DFT results

HSE06 predicts that rhodium substituting for germanium in rutile GeO$_{2}$ (P4$_{2}$/mnm) (charge 0, spin 1/2, about D2h symmetry, nucleus: Rh with 6 O at 1.93 to 1.95 Å, part of the defect and with the most spin) (remark: transition-metal guests' couplings missed their lab check; the orbital term is left out, and may be large) has a smallest-magnitude eigenvalue of the ¹⁰³Rh hyperfine tensor A of 16.6 MHz, a rhodium-103 principal hyperfine constant of middle magnitude of 18.2 MHz, a principal component of the ¹⁰³Rh A tensor largest in absolute value of 87.8 MHz and a core-polarisation contribution to the isotropic ¹⁰³Rh hyperfine constant of 14.4 MHz. HSE06 predicts that rhodium substituting for silicon in beta-Si$_{3}$N$_{4}$ (charge -2, spin 3/2, about Cs symmetry, nucleus: Rh with 4 N at 2.00 to 2.07 Å, part of the defect and with the most spin) (remark: transition-metal guests' couplings missed their lab check; the orbital term is left out, and may be large) has a smallest-magnitude eigenvalue of the ¹⁰³Rh hyperfine tensor A of 30.3 MHz, a rhodium-103 principal hyperfine constant of middle magnitude of 39.5 MHz, a principal component of the ¹⁰³Rh A tensor largest in absolute value of 47.1 MHz and a core-polarisation contribution to the isotropic ¹⁰³Rh hyperfine constant of 13.0 MHz.